HfSe (F-43m, No. 216) was studied in SCAN (remark: doubtful: it includes the strain energy of another functional's geometry), where its relative energy vs. the P-6m2 polymorph equals 882.3 meV/atom.